HSE run on Ta4WMo (space group P4/mmm), (110) surface, 6.8 Å film finished: theoretical band gap = 0.0 eV
RS-DDH run on CsKMoOF5 (space group Imm2) finished: theoretical band gap = 6.3 eV